Computed values

With r2SCAN+U, we obtain for YMoO₃ (Pnma, orthorhombic) a mean linear thermal expansion at 300 K in the full quasi-harmonic approximation by r2SCAN+U of 7.2 10⁻⁶/K and a share of the positive part of the expansion at 300 K that modes with a negative Grüneisen parameter cancel, by r2SCAN+U of 0.00 %.